DFT results

formula	space group	system	functional	remark	result
CoFCl	P21/m	sheet, 2 layers	DFT-HSE06	-	theoretical E$_{g}$ 4.38 eV
Ca2YGa6	-	(10-10) film, about 13 Å thick ({11-20} on the underlying hexagonal axes), with Cd for the outermost Ca	HSE12s+SOC	-	DOS near E$_{F}$ (about ±0.2 eV) 0.442 states/eV per atom
monoclinic Ga$_{7}$Fe$_{5}$Zr	C2, No. 5	neutral vacancy on the gallium sublattice ($\mathrm{V_{Ga}}$) (next to 4 Fe and 6 Ga), 26-atom simulation cell	rMS-RPBEl	-	DOS near E$_{F}$ (about ±0.4 eV) 0.558 states/eV per atom; DOS spin polarization near E$_{F}$ -15.20 %; cell spin magnetic moment 20.29 μ_B; maximum spin magnetic moment on a single atom 2.501 μ_B
monoclinic TiGeO$_{4}$	Cm, No. 8	neutral vacancy on the oxygen sublattice ($\mathrm{V_{O}}$) (site 1 of 8), 36-atom simulation cell	DFT (LDA)	-	theoretical widest gap in the density of states around E$_{F}$ 2.015 eV; theoretical HOMO-LUMO energy gap ΔE$_{HL}$ 2.015 eV
Ag4Cu	Cmcm	(100) surface, 5.9 Å film	DFT-r2SCAN	-	surface energy σ 1.09 J/m2
monoclinic AlIn$_{5}$As$_{2}$Sb$_{4}$	Pm, No. 6	-	r2SCAN+D3(BJ)-ATM	-	theoretical HOMO-LUMO energy gap ΔE$_{HL}$ 0.160 eV
triclinic Ge$_{5}$S$_{2}$SeTe$_{2}$	P1, No. 1	neutral vacancy on the germanium sublattice ($\mathrm{V_{Ge}}$) (site 4 of 5), relative to the pure elements, supercell of 50 atoms	MACE-MPA-0 (machine-learned potential)	-	defect formation enthalpy ΔH$_{f}$ -0.02 eV
rhombohedral VZrHfSe$_{6}$	R3, No. 146	-	r2SCAN+D3(BJ)	-	theoretical E$_{g}$ 0.00 eV
Hf2Sn2S5Se3	P3m1	neutral S vacancy (site 5 of 5), 48-atom cell	r2SCAN+D3(BJ)-ATM	doubtful: the moment doesn't fit the electron count, so bands are partly filled on this k-mesh	theoretical widest gap in the density of states around E$_{F}$ 0.237 eV; theoretical HOMO-LUMO energy gap ΔE$_{HL}$ 0.000 eV
cubic Cu$_{3}$Si(111) slab	Pm$\bar{3}$m, No. 221	slab thickness = 8.3 Å	DFT-HSE06	-	WF 4.90 eV
monoclinic Pd$_{2}$WNbSi$_{2}$	P2$_{1}$/m, No. 11	-	SevenNet-0 (machine-learned potential)	-	lowest zone-centre optic mode frequency (negative when imaginary) 56.24 cm^-1
tetragonal LiF	I4/mmm, No. 139	neutral vacancy on the fluorine sublattice ($\mathrm{V_{F}}$), 32-atom supercell at -1.6% (001) epitaxial strain	r2SCAN+D4	-	cell spin magnetic moment 1 μ_B; maximum spin magnetic moment on a single atom 0.012 μ_B
tetragonal AlMg$_{2}$NaSe$_{4}$(100) slab	I$\bar{4}$2m, No. 121	slab thickness = 6.3 Å	SOGGA	doubtful: it includes the strain energy of another functional's geometry	surface energy σ 0.58 J/m2
orthorhombic IrBaP(010) slab	Cmce, No. 64	slab thickness = 7.7 Å	PET-OMat-S (machine-learned potential)	-	surface energy σ 1.13 J/m2
rhombohedral ordered Sr$_{0.5}$Ca$_{0.5}$F(11$\bar{2}$0) slab	R$\bar{3}$m, No. 166	slab thickness = 12.3 Å	r2SCAN+SOC	doubtful: it includes the strain energy of another functional's geometry	surface energy σ 0.51 J/m2
AsSeCl	C2/m	sheet, 3 layers	LDA (VWN)	-	theoretical E$_{g}$ 1.07 eV
tetragonal Cu$_{2}$CaGeSe$_{4}$	I$\bar{4}$2m, No. 121	-	DFT-PBEsol	-	orientationally averaged effective hole mass (harmonic average) 0.673 mₑ; shear modulus (VRH average) 9.59 GPa; E$_{VRH}$ 27.19 GPa; elastic constant C$_{11}$ 81.85 GPa; elastic constant C$_{12}$ 64.36 GPa
Co7PdMn4Ga4	Fd-3m	far pair	DFT-r2SCAN	doubtful: it includes the strain energy of another functional's geometry	pairwise interaction energy ΔE$_{int}$ (positive = repulsive) 0.269 eV
Sn$_{4}$Cu$_{2}$Ag	-	(10$\bar{1}$1)-oriented slab, around 7 Å in thickness, indices relative to the ordered structure's axes, outermost Sn exchanged for In	DFT-HSE06	-	theoretical E$_{g}$ 0.00 eV
cubic TaAu$_{3}$S$_{4}$	P$\bar{4}$3m, No. 215	-	DFT-HSE06	-	E$_{f}$ -0.42 eV/atom
triclinic GaIn$_{3}$Se$_{4}$Te$_{4}$	P1, No. 1	-	PET-MAD-S 1.6+D3(BJ) (machine-learned potential)	-	bulk modulus 31 GPa
tetragonal Nb$_{3}$Ti	P4/mmm, No. 123	niobium-site scandium ($\mathrm{Sc_{Nb}}$) (next to 4 Nb and 4 Ti), 16.7% Sc substitution	DFT-PBEsol	-	DOS near E$_{F}$ (about ±0.4 eV) 1.485 states/eV per atom
tetragonal SnIr$_{2}$SrSb	P4/nmm, No. 129	tin-site arsenic ($\mathrm{As_{Sn}}$), 25% As substitution	DFT-HSE06	-	DOS near E$_{F}$ (about ±0.4 eV) 0.404 states/eV per atom
hexagonal GaAg$_{3}$Au$_{3}$(10$\bar{1}$1) slab	P6$_{3}$/m, No. 176	slab thickness = 7.6 Å	DFT-PBEsol	-	DOS near E$_{F}$ (about ±0.2 eV) 0.416 states/eV per atom